crystal, symmetry, functional, remark, result, experimental value
I4/mcm Fe2B(001) on P41212 SiO2(001), -, r2SCAN+rVV10 with HSE06 band edges, this method failed a lab check: a barrier's change between two metals on one substrate, Schottky barrier to the conduction band 2.55 eV; Schottky barrier to the valence band 5.00 eV, -
CdSiAs2(110) with a Bi(01-12) overlayer, -, r2SCAN+rVV10, this method failed a lab check: work of separation, ideal work of separation 0.484 J/m², -
"Ge0.90625Si0.09375/Hg0.125Zn0.125Mg0.75S heterojunction, (110) orientation, at the in-plane lattice constant of GaAs", -, HSE06+SOC, this method failed a lab check: barrier for electrons, conduction-band edge of the second layer above that of the first layer 0.0699 eV, -
P2/c ZnWO4(010) on I41/a CaWO4(101), -, r2SCAN+rVV10, -, ideal work of separation 0.803 J/m²; smallest cross-interface atomic separation 2.05 Å; potential step due to the interface dipole 0.701 eV, -
SiB3(100) with a RuSb2(010) overlayer, -, r2SCAN+rVV10, -, ideal work of separation 2.55 J/m²; smallest cross-interface atomic separation 2.30 Å; potential step due to the interface dipole -0.584 eV, -
Zr(10-10)/antimonene monolayer contact, -, r2SCAN+rVV10 with HSE06 band edges, "the sheet didn't stay whole; this method failed a lab check: a barrier's change between two contacts, against spectra", Schottky barrier to the conduction band 1.22 eV; Schottky barrier to the valence band 0.254 eV, -
hexagonal CuI(10-10)/CuInSe2(110) heterointerface, -, r2SCAN+rVV10 with HSE06 band edges, -, valence-band edge of the film above that of the substrate -0.0260 eV; conduction-band edge of the film above that of the substrate 1.83 eV, -
Au(111) on BaO(001), -, r2SCAN+rVV10, -, film–substrate separation 2.92 Å, -
P42/nmc HfO2(001) on P63mc ZnO(10-10), -, r2SCAN+rVV10 with HSE06 band edges, -, valence-band edge of the film above that of the substrate -1.11 eV; conduction-band edge of the film above that of the substrate 2.67 eV, the interface of ZnO with HfO2: conduction band offset 2.29 eV (HfO2's edge is the higher)
"Cu(111) with a PtTe2(0001) overlayer, fit 2", -, r2SCAN+rVV10, -, ideal work of separation 1.42 J/m²; smallest cross-interface atomic separation 2.50 Å; interfacial contact potential -0.471 eV, -
"In0.125Al0.625Ga0.25N/GaN heterojunction, (0001) orientation, at the in-plane lattice constant of GaN", -, HSE06+SOC, this method failed a lab check: barrier for holes, valence-band edge of the first layer above that of the second layer -0.261 eV, -
LiNbO3(11-20) contacted by TaN(11-20) [P-62m], -, r2SCAN+rVV10 with HSE06 band edges, this method failed a lab check: a barrier's change between two metals on one substrate, Schottky barrier to the conduction band 0.797 eV; Schottky barrier to the valence band 4.24 eV, -
Fm-3m Co2FeAl(110) on I-42d CuInSe2(110), -, r2SCAN+rVV10, this method failed a lab check: work of separation, ideal work of separation 1.84 J/m², -
Cu(001) on TaN(110) (rock salt structure), -, r2SCAN+rVV10, -, film–substrate separation 2.01 Å, -
Fm-3m K2SiF6(110) on F-43m TiCoSb(110), -, r2SCAN+rVV10, -, ideal work of separation 0.437 J/m²; smallest cross-interface atomic separation 2.20 Å; potential step due to the interface dipole -2.42 eV, -
LaAsTe(001) with a HfN(100) overlayer, -, r2SCAN+rVV10, this method failed a lab check: work of separation, ideal work of separation 1.19 J/m², -
"KMgF3(100) with a cubic GaN(100) overlayer, fit 2", -, r2SCAN+rVV10, -, ideal work of separation 0.987 J/m²; smallest cross-interface atomic separation 1.88 Å; potential step due to the interface dipole -0.445 eV, -
MgF2(110)/RuSb2(010) heterointerface, -, r2SCAN+rVV10 with HSE06 band edges, -, valence-band edge of the film above that of the substrate -6.35 eV; conduction-band edge of the film above that of the substrate 2.76 eV, -
"rhombohedral LaAlO3(11-20)/CuGaSe2(110) heterointerface, fit 2", -, r2SCAN+rVV10 with HSE06 band edges, -, valence-band edge of the film above that of the substrate -3.27 eV; conduction-band edge of the film above that of the substrate 0.612 eV, -
Mg2Ge2AsP3, C2, DFT-r2SCAN, -, heat of formation -0.39 eV atom⁻¹, -
In6WO12(0001) with a TbHg(111) overlayer, -, r2SCAN+rVV10, -, smallest cross-interface atomic separation 2.09 Å; potential step due to the interface dipole -1.26 eV, -
NaCl(100) with a FeP2(101) overlayer, -, r2SCAN+rVV10, -, ideal work of separation 0.299 J/m²; smallest cross-interface atomic separation 3.17 Å; potential step due to the interface dipole 0.527 eV, -
Fm-3m SrSe(100) on P2/c ScNbO4(010), -, r2SCAN+rVV10 with HSE06 band edges, -, valence-band edge of the film above that of the substrate 2.97 eV; conduction-band edge of the film above that of the substrate 0.769 eV, -
tetragonal ZrO2(001) with a RuS2(100) overlayer, -, r2SCAN+rVV10, -, ideal work of separation 0.959 J/m²; smallest cross-interface atomic separation 2.13 Å; potential step due to the interface dipole -0.386 eV, -